{"formula": "As2Ga3Sb", "sg": "No. 119", "xc": "PBE+D3", "remark": "without LO-TO splitting", "highest zone-center phonon [cm-1]": 254}
{"formula": "sulphotsumoite (Bi3STe2)", "xc": "PET-MAD-S 1.6+D3(BJ) (machine-learned potential)", "remark": "without LO-TO splitting", "highest zone-center phonon [cm-1]": 221}
{"formula": "InPS4", "sg": "No. 82", "case": "ε_[100] = +3%, uniaxial", "xc": "GGA-PBE", "remark": "without LO-TO splitting", "highest zone-center phonon [cm-1]": 527}
{"formula": "tungsten telluride", "case": "2D sheet, +3% in-plane biaxial strain", "xc": "GGA-PBEsol", "remark": "without LO-TO splitting", "highest zone-center phonon [cm-1]": 242}
{"formula": "Al2TaTi", "sg": "No. 65", "xc": "GGA-PBEsol", "remark": "without LO-TO splitting", "highest zone-center phonon [cm-1]": 337}
{"formula": "HgPbS2", "sg": "No. 140", "xc": "PET-OMAD-S (machine-learned potential)", "remark": "without LO-TO splitting", "highest zone-center phonon [cm-1]": 258}
{"formula": "BC2N", "sg": "No. 25", "xc": "PBE+D3", "remark": "without LO-TO splitting", "highest zone-center phonon [cm-1]": 1226}
{"formula": "tungsten monophosphide", "sg": "No. 109", "xc": "rev-vdW-DF2", "remark": "without LO-TO splitting", "highest zone-center phonon [cm-1]": 446}